Computed values

1. TaW₅Mo₆ [Immm], neutral W antisite on the Mo site (WMo) (next to 2 Ta and 6 W), 24-atom cell: HSE average DOS within approximately ±0.4 eV of the Fermi level 0.363 states/eV per atom
2. Ni₈In₂Bi [P4/mmm], neutral Ni vacancy (VNi) (site 3 of 3), 44-atom cell: GGA-PBEsol average DOS within approximately ±0.4 eV of the Fermi level 1.062 states/eV per atom
3. Co₂Pt₄AuCu [P4mm]: GGA-PBEsol average DOS within approximately ±0.4 eV of the Fermi level 0.974 states/eV per atom, spin polarization near the Fermi level -37.68 %, polycrystalline shear modulus in the Voigt-Reuss-Hill approximation 81.27 GPa, polycrystalline Young's modulus (Hill) 218.8 GPa, C11 406.8 GPa, C12 128.7 GPa
4. Zr2InC [R-3m], Mg substituting for In, 1 in 7: GGA-PBEsol average DOS within approximately ±0.4 eV of the Fermi level 0.412 states/eV per atom
5. L12 TiPt₃, Lu at the Ti position (LuTi), 1 in 8: WC (remark: doubtful) average DOS within approximately ±0.4 eV of the Fermi level 0.542 states/eV per atom
6. ordered InTe₀.₄Se₀.₂S₀.₄ [C2/m], neutral S self-interstitial (Sᵢ), 30-atom cell: r²SCAN average DOS within approximately ±0.4 eV of the Fermi level 0.317 states/eV per atom
7. ordered SrMgSi₀.₅Ge₀.₅ [P4mm]: HISS average DOS within approximately ±0.4 eV of the Fermi level 0.040 states/eV per atom
8. YZn₂Al₂ [I4/mmm], neutral Al vacancy (VAl), 25-atom cell: r²SCAN average DOS within approximately ±0.4 eV of the Fermi level 0.338 states/eV per atom